Simulation summary

We ran PBEsol on a (100)-oriented aluminum tantalate surface [C2/m] (11.6 Å slab) and found that its CBM depth below vacuum is 3.8 eV.
When a (100)-oriented AlAs2In2Sb surface [Imm2] (4.3 Å slab) is calculated with WC, the CBM depth below vacuum is 3.6 eV.
When a (100) film of Mg4ZnO5 (about 13 Å thick ({211} on the underlying cubic axes), with Sn for the outermost Mg) is calculated with HSE06@PBE, the CBM depth below vacuum is 4.1 eV.
We ran LDA on a substitutional niobium impurity at the titanium site in a sheet of CdCl6Ti (1 of 4 replaced) and found that its CBM depth below vacuum is 5.9 eV.
We ran r2SCAN on the (100) surface of Zr4CP4 [I4/mmm] (4.6 Å film) and found that its CBM depth below vacuum is 3.6 eV.
We ran r²SCAN+D4 on the (110) surface of zinc-blende CdSe [F-43m] (11.0 Å film) and found that its CBM depth below vacuum is 4.4 eV. Experiment gives CdSe (hexagonal, P63mc) an electron affinity of 4.95 eV.
When a film with its surfaces parallel to the (111) planes of calcium fluoride (with a thickness of about 9 Å) is calculated with HSE06, the CBM depth below vacuum is 1.1 eV.
When the (100) surface of GeSiO4 [C2/m] (13.1 Å film) is calculated with PBE+D3, the CBM depth below vacuum is 5.9 eV.
When a 2D sheet of BiSbTe3 [R3m] (1L nanosheet) is calculated with PBEsol+D3(BJ), the CBM depth below vacuum is 4.4 eV.
When a (11-20)-oriented Al2As3B surface [P3m1] (5.7 Å slab) is calculated with PBE, the CBM depth below vacuum is 4.4 eV.
We ran LAK on a 2D sheet of boron nitride [Fmm2] (5 layers thick) and found that its CBM depth below vacuum is 1.6 eV. In the lab, BN (cubic, F-43m) shows an electron affinity of -0.3 eV.
We ran PBEsol on a (001)-oriented clinopyroxene magnesium metagermanate surface [C2/c] (10.2 Å slab) and found that its CBM depth below vacuum is 3.8 eV.
When a (010)-oriented CdSb-type zinc monoantimonide surface (3.9 Å slab) is calculated with PBE, the CBM depth below vacuum is 3.7 eV.
We ran HSEsol on a (11-20)-oriented Al3AsNP surface [P3m1] (7.3 Å slab) and found that its CBM depth below vacuum is 3.7 eV.
When a 2D sheet of GeS2Sb2Te2 [R3m] (1L nanosheet) is calculated with r²SCAN+rVV10 (remark: doubtful), the CBM depth below vacuum is 3.8 eV.
When a 2D sheet of BiSbSe2Te [R3m] (2 layers thick) is calculated with TPSS, the CBM depth below vacuum is 4.7 eV.